regular Si-Si bond with added H and OH near the interface of SiO2 on Si0.5Ge0.5(001) strained to Si, d_int = 1.6 Å (in Si₀.₅Ge₀.₅, from interface #1) by r2SCAN meta-GGA (remark: one site in one model; a lower structure may be missing; its rebonding leaves an atom further out short of a bond; its depth differs with its charge; not checked against measurements) => binding energy (positive if bound) relative to a free H atom and a free OH radical (charge +1 before and after) 6.33 eV
an O vacancy with added H and OH near the interface of SiO2 on the polar faces of 4H-SiC, 0.9 Å into the amorphous SiO2 from interface 1, the Si face, (0001), of 4H-SiC against SiO2 by r2SCAN meta-GGA (remark: one site in one model; a lower structure may be missing; not checked against measurements) => binding energy (positive if bound) relative to a free H atom and a free OH radical (charge +2 before and after) 9.07 eV, binding energy (positive if bound) relative to a free H atom and a free OH radical (charge +1 before and after) 8.90 eV, binding energy (positive if bound) relative to a free H atom and a free OH radical (charge 0 before and after) 6.59 eV, binding energy (positive if bound) relative to a free H atom and a free OH radical (Fermi level at the VBM of 4H-SiC) 8.81 eV, binding energy (positive if bound) relative to a free H atom and a free OH radical (Fermi level at mid-gap of 4H-SiC) 7.03 eV, binding energy (positive if bound) relative to a free H atom and a free OH radical (Fermi level at the CBM of 4H-SiC) 6.59 eV